Compound	Symmetry	System	Functional	Remark	Result
ScHf2Ni9	R-3m	(02-21) surface, no spin	DFT-PBEsol	-	surface energy γ 2.41 J/m^2
SrSn2	P-3m1	(0001) surface	DFT (r2SCAN)	-	work function 2.00 eV
rhombohedral SnC	No. 148	-	r2SCAN+rVV10	-	ΔHf 0.07 eV per atom
orthorhombic CdMgSe2	No. 33	-	r2SCAN+rVV10	-	net magnetization 0.00 Bohr magnetons per atom
orthorhombic MoHf3N6	No. 73	-	PET-MAD, harmonic, on a structure that the potential relaxed and DFT didn't	-	lowest Γ-point optical phonon frequency from a machine-learned potential (negative if imaginary) 75 cm-1; highest zone-centre mode wavenumber from an ML force field neglecting LO/TO splitting 796 cm-1; minimum phonon frequency over cell-doubling q-points with a machine-learned interatomic potential (negative values denote imaginary frequencies) 64 cm-1; most negative phonon frequency (MLIP, 0 if no imaginary modes) 0 cm-1; highest phonon frequency from a machine-learned interatomic potential 813 cm-1; average vibrational frequency calculated with a machine-learned force field 382 cm-1
Au2InSn2Si3	P3m1	-	DFT (r2SCAN)	-	theoretical density 7.11 g/cm³; formation energy with respect to competing phases 199 meV per atom; cohesive energy Ec 3.63 eV per atom; Fermi-level density of states 0.21 per eV per atom
hexagonal VBaO3	No. 194	-	DFT (r2SCAN)	the magnetic order is undecided	net magnetization 0.00 Bohr magnetons per atom
monoclinic Al4InAs5	No. 4	-	r2SCAN+rVV10	-	net magnetization 0.00 Bohr magnetons per atom
monoclinic GeTcO4	No. 13	-	hybrid DFT (HSE06)	-	calculated energy band gap 2.88 eV
tetragonal ZnRu2Ba2Sb4	No. 115	-	DFT (r2SCAN)	-	V/N 26.7 A^3/atom
rhombohedral Pd3CoS	No. 167	-	a learned potential, on a structure that the potential relaxed and DFT didn't	-	equilibrium volume V0 from ML force field relaxation only (no DFT relaxation) 13.60 A^3/atom; MLIP formation energy (MLIP-relaxed structure, no DFT relaxation) -0.161 eV per atom; energy relative to competing phases from a machine-learning potential, on a geometry optimized with the potential but not with DFT 79 meV per atom
Ti3Ru3OsSb2	R3m	-	DFT (r2SCAN)	-	compression modulus 204 GPa
tetragonal InY3BaSi2	No. 107	-	DFT (r2SCAN)	-	theoretical density 4.44 g/cm³; formation energy with respect to competing phases 182 meV per atom; cohesive energy Ec 4.29 eV per atom; Fermi-level density of states 0.33 per eV per atom
trigonal Ti2BC	No. 164	(0001) surface	DFT (r2SCAN)	-	work function 4.68 eV
orthorhombic Cr2BaTe4	No. 62	-	r2SCAN+rVV10	-	ΔHf -0.91 eV per atom
cubic Sn13Fe4La3	No. 223	double counting: fixed, bands: pbesol, kelvin: 600	PBEsol+DMFT at 600 K with a fixed double counting, paramagnetic	-	paramagnetic DMFT band gap 0.0 eV; DMFT mass enhancement 1.62; γ per formula unit (DMFT) 53.6 mJ/(mol K²); maximum single-axis long-lived local moment of the paramagnetic phase from DMFT 0.87 Bohr magnetons; maximum root-mean-square z component of the instantaneous local moment in DMFT 1.92 Bohr magnetons
orthorhombic SnZrSiO6	No. 33	-	r2SCAN+rVV10	-	V/N 12.1 A^3/atom
tetragonal PbPd5Co2SeS	No. 107	-	DFT (r2SCAN)	-	lowest Γ-point optical vibrational wavenumber 29 cm-1; highest Γ-point phonon frequency without LO–TO splitting 296 cm-1
tetragonal PbF2	No. 139	-	DFT (r2SCAN)	-	net magnetization 0.00 Bohr magnetons per atom
monoclinic Mo2SrO4	No. 11	-	DFT (r2SCAN)	-	theoretical density 5.70 g/cm³; formation energy with respect to competing phases 183 meV per atom; cohesive energy Ec 5.68 eV per atom
monoclinic MgCu2SiTe4	No. 7	-	r2SCAN+rVV10	-	V/N 27.4 A^3/atom
triclinic Ni3Fe3Sb4	No. 2	-	r2SCAN+rVV10	-	theoretical density 8.85 g/cm³; formation energy with respect to competing phases 172 meV per atom; cohesive energy Ec 4.07 eV per atom; Fermi-level density of states 0.52 per eV per atom
trigonal InOsRe2Ta2	No. 164	-	DFT (r2SCAN)	-	net magnetization 0.00 Bohr magnetons per atom
cubic IrLuRb2O6	No. 225	-	DFT (r2SCAN)	-	compression modulus 134 GPa